With rev-vdW-DF2, we obtain for SiICH2CHCH2 adsorbed at the Ni-terminated (100) face of δ-Ni2Si, with axes b < a < c (remark: this method missed its lab check) a formation energy relative to CH4(g), SiH4(g), HI(g) and H2(g) of -0.28 eV.